{"compound": "OH-terminated amorphous HfO2 (6.7 OH nm⁻²)", "system": "reaction [C6H5N]H* + LaCp3 → [C6H5N]La(C5H5)2* + CpH (LaCp3 = tris(cyclopentadienyl)lanthanum) at a full inhibitor layer of aniline (bound by aniline + OH* → C6H6N* + H2O; 4.2 per nm²), less one molecule per cell,, 1.19 nm² cell, gas at 10 Pa", "method": "transition-state theory on rev-vdW-DF2//r²SCAN+rVV10", "remark": "not checked against measurements; one patch of a glass that a learned potential made; with estimated vibrations", "log10 of the net rate per site in s⁻¹, ignoring competing reactions (150 °C)": -14.7, "log10 of the net rate per site in s⁻¹, ignoring competing reactions (250 °C)": -12.4, "log10 of the net rate per site in s⁻¹, ignoring competing reactions (350 °C)": -10.9}
{"compound": "(0001) surface of wurtzite CoO bearing 5.7 bridging OH groups per square nanometre, representing cobalt native oxide", "system": "reaction [C4H9O3P]* + MoCl5 → Cl* + [C4H9O3P]MoCl4* at a full inhibitor layer of butylphosphonic acid (bound by BuPO3H2 → PC4H10O3* + H*; 2.8 per nm²), less one molecule per cell,, 1.40 nm² cell, gas at 10 Pa", "method": "transition-state theory on optB88-vdW//r²SCAN+rVV10", "remark": "not checked against measurements; a lower path may exist; an electron may have moved between the precursor and the surface; from a constrained structure, not a true saddle; in the adsorbed product the ligand only bridges to the surface; its electronic state is in doubt; the product can fall back, so it assumes a further step that takes 1 s; the reference layer relaxed to a lower form; the top may be a constrained point on the way into the layer; this method nearly closes the oxide's gap; with estimated vibrations", "log10 of the net rate per site in s⁻¹, ignoring competing reactions (250 °C)": 0.7, "log10 of the net rate per site in s⁻¹, ignoring competing reactions (400 °C)": 0.6, "log10 of the net rate per site in s⁻¹, ignoring competing reactions (550 °C)": -1.1}
{"compound": "OH-terminated amorphous SiO2 (4.1 OH nm⁻²)", "system": "reaction CCTBA → Co2(CO)5(C6H10)* + CO (CCTBA = dicobalt hexacarbonyl tert-butylacetylene) at a full inhibitor layer of (dimethylamino)trimethylsilane (bound by SiMe3(NMe2) + H* → SiC3H9* + C2H7N; 2.8 per nm²), 1.45 nm² cell, gas at 10 Pa", "method": "transition-state theory on HSE06-D3(BJ)//r²SCAN+rVV10", "remark": "not checked against measurements; from a constrained structure, not a true saddle; its electronic state is in doubt; one patch of a glass that a learned potential made; the final products' energy is unknown; the slab has a lower form; with estimated vibrations", "log10 of the net rate per site in s⁻¹, ignoring competing reactions (150 °C)": -41.8, "log10 of the net rate per site in s⁻¹, ignoring competing reactions (250 °C)": -33.9, "log10 of the net rate per site in s⁻¹, ignoring competing reactions (350 °C)": -28.5}
{"compound": "bare W(110) slab", "system": "reaction HfCp2Me2 → Hf(C5H5)2Me* + Me* (HfCp2Me2 = bis(cyclopentadienyl)dimethylhafnium) at a full inhibitor layer of butanethiol (bound by BuSH → C4H9S* + ½ H2; 6.1 per nm²), 1.48 nm² cell, gas at 10 Pa", "method": "transition-state theory on optB88-vdW//r²SCAN+rVV10", "remark": "not checked against measurements; a surface atom is drawn up, over an unknown barrier; from a constrained structure, not a true saddle; the final products' energy is unknown; with estimated vibrations", "log10 of the net rate per site in s⁻¹, ignoring competing reactions (150 °C)": -95.2, "log10 of the net rate per site in s⁻¹, ignoring competing reactions (250 °C)": -77.7, "log10 of the net rate per site in s⁻¹, ignoring competing reactions (350 °C)": -65.9}
{"compound": "bare Ru(0001) slab", "system": "reaction Ru(acac)2(CO)2 → Ru(acac)2(CO)* + CO* (Ru(acac)2(CO)2 = bis(acetylacetonato)dicarbonylruthenium) at a full inhibitor layer of butanethiol (bound by BuSH → C4H9S* + ½ H2; 5.7 per nm²), less one molecule per cell,, 1.57 nm² cell, gas at 10 Pa", "method": "transition-state theory on r²SCAN+rVV10", "remark": "not checked against measurements; a higher saddle may lie on the way; a product has no bond to the surface, and might desorb; from a constrained structure, not a true saddle; other bonds change too; the inhibitors move aside, over an unknown barrier; the product can fall back, so it assumes a further step that takes 1 s; with estimated vibrations", "log10 of the net rate per site in s⁻¹, ignoring competing reactions (150 °C)": -33.2, "log10 of the net rate per site in s⁻¹, ignoring competing reactions (250 °C)": -29.9, "log10 of the net rate per site in s⁻¹, ignoring competing reactions (350 °C)": -27.6}
{"compound": "bare Cu(111) slab", "system": "reaction HfCpCl3 → Hf(C5H5)Cl2* + Cl* (HfCpCl3 = trichloro(cyclopentadienyl)hafnium) at a full inhibitor layer of acetic acid (bound by AcOH → C2H3O2* + ½ H2; 6.7 per nm²), less one molecule per cell,, 1.48 nm² cell, gas at 10 Pa", "method": "transition-state theory on rev-vdW-DF2//r²SCAN+rVV10", "remark": "not checked against measurements; from a constrained structure, not a true saddle; the inhibitors move aside, over an unknown barrier; the product can fall back, so it assumes a further step that takes 1 s; the top may be a constrained point on the way into the layer; with estimated vibrations", "log10 of the net rate per site in s⁻¹, ignoring competing reactions (150 °C)": -8.1, "log10 of the net rate per site in s⁻¹, ignoring competing reactions (250 °C)": -9.2, "log10 of the net rate per site in s⁻¹, ignoring competing reactions (350 °C)": -9.9}
{"compound": "native oxide of molybdenum, modeled as amorphous MoO3 with 4.1 OH per nm²", "system": "reaction C4H12NSi* + H2 → C4H13NSi + H* at a full inhibitor layer of bis(dimethylamino)dimethylsilane (bound by SiMe2(NMe2)2 + H* → SiC4H12N* + C2H7N; 2.0 per nm²), 1.46 nm² cell, gas at 10 Pa", "method": "transition-state theory on HSE06-D3(BJ)//r²SCAN+rVV10", "remark": "r2SCAN+rVV10 missed its lab check on layers' densities and losses; from a constrained structure, not a true saddle; one patch of a glass that a learned potential made; with estimated vibrations", "log10 of the net rate per site in s⁻¹, ignoring competing reactions (150 °C)": -17.6, "log10 of the net rate per site in s⁻¹, ignoring competing reactions (250 °C)": -13.5, "log10 of the net rate per site in s⁻¹, ignoring competing reactions (350 °C)": -10.7, "log10 of the net rate per site in s⁻¹, ignoring competing reactions (450 °C)": -8.6}
{"compound": "Ge(100)-2×1:H, with a single H on every dimer atom", "system": "reaction Ge-H* + Ru(EtCp)2 → Ge-Ru(EtCp)* + EtCpH (Ru(EtCp)2 = bis(ethylcyclopentadienyl)ruthenium), 1.28 nm² cell, gas at 10 Pa", "method": "transition-state theory on r²SCAN+rVV10", "remark": "this method missed its lab check on sticking probabilities; a lower path may exist; with estimated vibrations", "log10 of the net rate per site in s⁻¹, ignoring competing reactions (150 °C)": -18.7, "log10 of the net rate per site in s⁻¹, ignoring competing reactions (250 °C)": -14.3, "log10 of the net rate per site in s⁻¹, ignoring competing reactions (350 °C)": -11.3, "log10 of the net rate per site in s⁻¹, ignoring competing reactions (450 °C)": -9.1}
{"compound": "hydroxylated wurtzite ZnO(0001), with 5.6 bridging OH per nm²", "system": "reaction MoF6 → MoF5* + F*, 1.08 nm² cell, gas at 10 Pa", "method": "transition-state theory on optB88-vdW//r²SCAN+rVV10", "remark": "r2SCAN+rVV10 missed its lab check on sticking probabilities; includes a rearrangement of the surface; other bonds change too; the polar slab has an unscreened field; the product can fall back, so it assumes a further step that takes 1 s", "log10 of the net rate per site in s⁻¹, ignoring competing reactions (150 °C)": 3.5, "log10 of the net rate per site in s⁻¹, ignoring competing reactions (250 °C)": 3.0, "log10 of the net rate per site in s⁻¹, ignoring competing reactions (350 °C)": 2.7, "log10 of the net rate per site in s⁻¹, ignoring competing reactions (450 °C)": 2.4}
{"compound": "Mo(110)-(2×1)-O (0.5 ML, threefold hollow sites)", "system": "reaction Ru(tmm)(CO)3 → Ru(tmm)(CO)2* + CO* (Ru(tmm)(CO)3 = tricarbonyl(trimethylenemethane)ruthenium) at a full inhibitor layer of (dimethylamino)trimethylsilane (bound by SiMe3(NMe2) → SiC3H9* + C2H6N*; 1.1 per nm²), less one molecule per cell,, 1.82 nm² cell, gas at 10 Pa", "method": "transition-state theory on optB88-vdW//r²SCAN+rVV10", "remark": "not checked against measurements; the product can fall back, so it assumes a further step that takes 1 s; with estimated vibrations", "log10 of the net rate per site in s⁻¹, ignoring competing reactions (150 °C)": -4.8, "log10 of the net rate per site in s⁻¹, ignoring competing reactions (250 °C)": -6.8, "log10 of the net rate per site in s⁻¹, ignoring competing reactions (350 °C)": -8.1}
{"compound": "bare Pt(111) slab", "system": "reaction MoCl5 → MoCl4* + Cl* at a full inhibitor layer of butylphosphonic acid (bound by BuPO3H2 → PC4H10O3* + ½ H2; 4.8 per nm²), less one molecule per cell,, 1.67 nm² cell, gas at 10 Pa", "method": "transition-state theory on r²SCAN+rVV10", "remark": "not checked against measurements; the product can fall back, so it assumes a further step that takes 1 s; the reference layer relaxed to a lower form; with estimated vibrations", "log10 of the net rate per site in s⁻¹, ignoring competing reactions (250 °C)": 1.8, "log10 of the net rate per site in s⁻¹, ignoring competing reactions (400 °C)": 1.5, "log10 of the net rate per site in s⁻¹, ignoring competing reactions (550 °C)": -0.4}
{"compound": "clean (100)-oriented TiN surface", "system": "reaction Ru(cymene)(chd) → Ru(chd)* + cymene* (Ru(cymene)(chd) = (1,3-cyclohexadiene)(p-cymene)ruthenium) at a full inhibitor layer of acetic acid (bound by AcOH → C2H3O2* + ½ H2; 5.6 per nm²), 1.78 nm² cell, gas at 10 Pa", "method": "transition-state theory on r²SCAN+rVV10", "remark": "not checked against measurements; a surface atom is drawn up, over an unknown barrier; from a constrained structure, not a true saddle; its electronic state is in doubt; the final products' energy is unknown; the inhibitors move aside, over an unknown barrier; with estimated vibrations", "log10 of the net rate per site in s⁻¹, ignoring competing reactions (150 °C)": -68.0, "log10 of the net rate per site in s⁻¹, ignoring competing reactions (250 °C)": -55.5, "log10 of the net rate per site in s⁻¹, ignoring competing reactions (350 °C)": -46.9}
{"compound": "Si(100)-(2×1), with one H on each dimer atom", "system": "reaction Si-H* + Hf(MeCp)2Me(OMe) → Si-OMe* + HfH(MeCp)2Me (Hf(MeCp)2Me(OMe) = methoxo(methyl)bis(methylcyclopentadienyl)hafnium), 1.18 nm² cell, gas at 10 Pa", "method": "transition-state theory on rev-vdW-DF2//r²SCAN+rVV10", "remark": "this method missed its lab check on sticking probabilities; a higher saddle may lie on the way; an unconfirmed saddle; from a constrained structure, not a true saddle", "log10 of the net rate per site in s⁻¹, ignoring competing reactions (150 °C)": -14.5, "log10 of the net rate per site in s⁻¹, ignoring competing reactions (250 °C)": -12.4, "log10 of the net rate per site in s⁻¹, ignoring competing reactions (350 °C)": -11.0, "log10 of the net rate per site in s⁻¹, ignoring competing reactions (450 °C)": -9.9}
{"compound": "a-Si3N4 with 4.3 NH2/nm² and 4.3 NH/nm²", "system": "reaction N-H* + Ir(MeCp)(chd) → N-Ir(chd)* + MeCpH (Ir(MeCp)(chd) = (1,3-cyclohexadiene)(methylcyclopentadienyl)iridium), 1.16 nm² cell, gas at 10 Pa", "method": "transition-state theory on r²SCAN+rVV10", "remark": "this method missed its lab check on sticking probabilities; a higher saddle may lie on the way; includes a surface proton's move; its edge-sharing tetrahedra may be unusually reactive; one patch of a glass that a learned potential made; the slab has a lower form", "log10 of the net rate per site in s⁻¹, ignoring competing reactions (150 °C)": -12.7, "log10 of the net rate per site in s⁻¹, ignoring competing reactions (250 °C)": -10.8, "log10 of the net rate per site in s⁻¹, ignoring competing reactions (350 °C)": -9.4, "log10 of the net rate per site in s⁻¹, ignoring competing reactions (450 °C)": -8.4}
{"compound": "monoclinic ZrO2(-111), hydroxylated (4.5 bridging OH per nm²)", "system": "reaction O-H* + Ru(C6H6)(chd) → O-Ru(C6H6)(chd·H)* (Ru(C6H6)(chd) = (benzene)(1,3-cyclohexadiene)ruthenium), 1.33 nm² cell, gas at 10 Pa", "method": "transition-state theory on optB88-vdW//r²SCAN+rVV10", "remark": "r2SCAN+rVV10 missed its lab check on sticking probabilities; a lower path may exist; the product can fall back, so it assumes a further step that takes 1 s; the saddle may be that of another motion; with estimated vibrations", "log10 of the net rate per site in s⁻¹, ignoring competing reactions (150 °C)": -13.6, "log10 of the net rate per site in s⁻¹, ignoring competing reactions (250 °C)": -13.9, "log10 of the net rate per site in s⁻¹, ignoring competing reactions (350 °C)": -14.1, "log10 of the net rate per site in s⁻¹, ignoring competing reactions (450 °C)": -14.2}
{"compound": "hydroxylated rutile SnO2(110), with 4.7 terminal OH and 4.7 bridging OH per nm²", "system": "reaction O-H* + Ru(EtCp)2 → O-Ru(EtCp)* + EtCpH (Ru(EtCp)2 = bis(ethylcyclopentadienyl)ruthenium), 1.29 nm² cell, gas at 10 Pa", "method": "transition-state theory on optB88-vdW//r²SCAN+rVV10", "remark": "r2SCAN+rVV10 missed its lab check on sticking probabilities; an electron probably moves on adsorption; sensitive to the slab's thickness", "log10 of the net rate per site in s⁻¹, ignoring competing reactions (150 °C)": -9.5, "log10 of the net rate per site in s⁻¹, ignoring competing reactions (250 °C)": -7.6, "log10 of the net rate per site in s⁻¹, ignoring competing reactions (350 °C)": -6.3, "log10 of the net rate per site in s⁻¹, ignoring competing reactions (450 °C)": -5.4}